First-principles data

an interstitial C defect in the near-interface region of an Al2O3/4H-SiC(0001) stack (3.6 Å into the 4H-SiC from interface 2, the C face, (000-1), of 4H-SiC against Al2O3, bonded to 1 C + 3 Si at charge +2, bonded to 1 C + 3 Si at charge -2) was studied in DFT (r2SCAN) (remark: one site in one model; includes a wider rearrangement of the stack; not converged with the cell's size; the same calculation in HSE06 missed its lab check), where its U_eff (q = +1) equals -0.28 eV, its U_eff (q = 0) equals 0.96 eV and its U_eff (q = -1) equals 0.50 eV.
Within RPBE//rev-vdW-DF2, the reaction 3/2 ScCp2Cl(g) + SiH4(g) → ScSi(s) + 1/2 ScCl3(g) + 3 CpH(g) + 1/2 H2(g) (remark: this method missed its lab check, putting depositions too far uphill) is found to have a reaction energy without zero-point or thermal corrections of 1.96 eV, a free energy of reaction, ΔGr, at 200 °C and a partial pressure of 1 bar for each gas of 0.91 eV, a free energy of reaction, ΔGr, at 300 °C and a partial pressure of 1 bar for each gas of 0.68 eV and a free energy of reaction, ΔGr, at 400 °C and a partial pressure of 1 bar for each gas of 0.46 eV.
An O atom (bonded to 3 Ga; 3.50 Å from the defect) at an O vacancy (charge +2; the missing O was bonded to 3 Ga; nearest metals Ga at 2.2 Å, Ga at 2.5 Å, Ga at 2.6 Å, Ga at 3.1 Å and Zn at 3.1 Å) in amorphous Ga-Zn oxide (Ga:Zn = 5:1) was studied in DFT (r2SCAN) (remark: not checked against measurements; a learned potential made the glass; without the cell's charged background, about 0.2 eV higher per unit of positive charge; with the core hole its sign may differ), where its initial-state O 1s core-level binding energy shift relative to the O average in the defect-free film equals 0.04 eV and its initial-state oxygen 1s core-electron binding energy minus that of the same atom without the defect equals 0.39 eV.
Within harmonic transition-state theory on RPBE//rev-vdW-DF2, the elementary step SiCl2* → SiCl* + Cl* on the Si-terminated (110) surface of Mo3Si at a preadsorbed Si coverage of 14.8 nm⁻² (surface cell area 1.35 nm²) (remark: the surface itself rearranges; the layer rearranges into a higher form than its reference, and a lower one may exist; the layer has a lower arrangement that the search missed) is found to have a log₁₀(k_−1/s⁻¹), reverse step, per site with θ = 1 for each reacting adsorbate, T = 300 °C of 6.6.